When akimotoite (magnesium metasilicate) (space group #148) is calculated with rigid-ion Morse (force field), the bulk modulus is 190 GPa. When it is measured, the bulk modulus is 212 GPa (ilmenite structure, 298 K, adiabatic). We ran MACE-MPA-0 (machine-learned potential) on TiTaRu$_{2}$ (space group #225) and found that its bulk modulus is 220 GPa. When ordered Pt$_{2}$Ge$_{0.5}$Si$_{0.5}$ (space group #12) is calculated with MACE-MPA-0 (machine-learned potential) (remark: doubtful), the bulk modulus is 183 GPa. We ran PET-MAD-S 1.6 (machine-learned potential) on AgCd2InS4 (space group Pmn21) and found that its bulk modulus is 58 GPa.